Computed values

Task: estimate the r2SCAN+rVV10 result for C₁₂H₁₃NO₄ [P1̄].
Answer: effective mass of electrons at an angle of 27° to the crystallographic a axis 1.4 m_0, me* (17° from [101̄]) 2.3 m_0 and electron effective mass at 4° from the normal to the ac plane 12 m_0

Q: What does r2SCAN+U give for V₆O₇F₅ [P1]?
A: The me* (15° from [11̄0]) is 0.86 m_0, the effective mass of electrons at an angle of 24° to the crystallographic a axis is 4.5 m_0 and the effective mass of electrons at an angle of 4° to the crystallographic c axis is 22 m_0.

Q: What does r2SCAN+rVV10 give for K2NpS3 [C2/m]?
A: The effective electron mass in the a direction is 5.4 m_0.

Task: estimate the r2SCAN+rVV10 result for C₁₀H₁₀Br₄ [P2₁/c].
Answer: b-axis electron effective mass 0.36 m_0, effective mass of electrons along the crystallographic c axis 5.4 m_0 and me* (⊥ bc) 18 m_0

Q: What does r2SCAN give for Cs2NaAu3F12 [R-3]?
A: The electron effective mass in the ab plane is 30 m_0 and the effective mass of electrons along the crystallographic c axis is 34 m_0.

Task: estimate the r2SCAN+U result for TlFe(AsO₄)₂ [I4̄m2].
Answer: electron effective mass in the ab plane 5.2 m_0 and effective mass of electrons along the crystallographic c axis 3.7 m_0

Q: What does r2SCAN give for BaInTaO₅ [C2/c]?
A: The b-axis electron effective mass is 0.40 m_0, the me* (14° from [101]) is 0.46 m_0 and the me* (10° from [101̄]) is 0.71 m_0.

Task: estimate the r2SCAN+rVV10 result for RbSi₃As₃ [Pbam].
Answer: effective mass of electrons along the crystallographic c axis 0.14 m_0, b-axis electron effective mass 2.5 m_0 and effective electron mass in the a direction 6.2 m_0

Q: What does r2SCAN give for LiYGe₂O₆ [C2/c]?
A: The effective mass of electrons along the crystallographic c axis is 0.43 m_0, the me* (⊥ bc) is 0.50 m_0 and the b-axis electron effective mass is 0.52 m_0.

Q: What does r2SCAN+rVV10 give for CsKPbBr4 [I4mm]?
A: The electron effective mass in the ab plane is 0.25 m_0 and the effective mass of electrons along the crystallographic c axis is 6.3 m_0.

Task: estimate the r2SCAN result for AgZnScCl₆ [P3̄1c].
Answer: electron effective mass in the ab plane 4.1 m_0 and effective mass of electrons along the crystallographic c axis 8.3 m_0

Task: estimate the r2SCAN result for Sr3Cu2O5 [Immm].
Answer: b-axis electron effective mass 2.1 m_0, effective mass of electrons along the crystallographic c axis 10 m_0 and effective electron mass in the a direction 27 m_0

Q: What does r2SCAN give for RbCrTeO₆ [P312]?
A: The electron effective mass in the ab plane is 32 m_0.

Task: estimate the r2SCAN result for CaZnSi₂O₆ [C2/c].
Answer: me* (8° from c*) 0.45 m_0, b-axis electron effective mass 0.52 m_0 and effective mass of electrons at an angle of 8° to the crystallographic a axis 0.55 m_0

Task: estimate the r2SCAN result for Gd2W3O12 [C2/c].
Answer: me* (18° from [101̄]) 1.6 m_0, b-axis electron effective mass 2.3 m_0 and me* (6° from [101]) 3.7 m_0

Task: estimate the r2SCAN+rVV10 result for K₂NpGeS₄ [P2/m].
Answer: b-axis electron effective mass 3.0 m_0